ZnTe(110) grown on Cs2PbCl6(110) | r²SCAN+rVV10 | work of separation: 0.477 J/m² | shortest distance across: 2.21 Å | interface dipole: -1.01 eV
Im-3m Li(110) on R-3m Bi2Te3(0001) | r²SCAN+rVV10 (remark: this method failed a lab check: work of separation) | work of separation: 2.61 J/m²
CdF2(110)/CuGaS2(101) interface, fit 2 | r²SCAN+rVV10 with HSE06 band edges | valence offset (film less substrate): -3.98 eV | conduction offset (film less substrate): -0.938 eV
Pm-3m PrCd(100) on R-3m Ba3Nb2O8(01-12) | r²SCAN+rVV10 | shortest distance across: 2.25 Å | interface dipole: 0.942 eV
F-43m GaP(110) on P63mc GaN(10-10), fit 2 | r²SCAN+rVV10 | work of separation: 1.88 J/m² | shortest distance across: 1.98 Å | interface dipole: 0.265 eV
hexagonal C(0001) grown on WSe2(0001) | r²SCAN+rVV10 | shortest distance across: 3.56 Å | interface dipole: -0.222 eV
Bi(0001) grown on Pt3Ge2(101) | r²SCAN+rVV10 | work of separation: 1.17 J/m² | shortest distance across: 2.70 Å | contact potential: -0.942 eV
TiGe2(001) grown on FeP2(001), fit 3 | r²SCAN+rVV10 (remark: this method failed a lab check: work of separation) | work of separation: 2.96 J/m²
R-3m SrCeN2(10-14) on I4/mcm Ba3SiO5(001) | r²SCAN+rVV10 | work of separation: 0.743 J/m² | shortest distance across: 2.22 Å | interface dipole: 1.80 eV
monolayer PtTeSe stacked on monolayer Mo0.25W0.75Se2 | r²SCAN+rVV10 | binding energy: 16.1 meV/Å² | spacing: 3.44 Å | interface dipole: 0.109 eV
Ir(110)/Li3P(10-10) interface, fit 3 | r²SCAN+rVV10 with HSE06 band edges (remark: this method failed a lab check: a barrier's change between two metals on one substrate) | electron barrier: -0.184 eV | hole barrier: 1.47 eV
Rh(111) on LaAlO3(10−10) | r²SCAN+rVV10 (remark: this method failed a lab check: a work of adhesion's change between two substrates) | work of separation: 1.35 J/m² | work of adhesion (at most twice the metal's surface energy): 1.35 J/m² | contact angle: 120 degrees